Simulation summary

Formula & Space group & System & Functional & Electron affinity [eV] \\
\hline
K$_2$RbP(110) & Fm$\bar{3}$m, No. 225 & 8.4 Å film & MS1 & 2.12 \\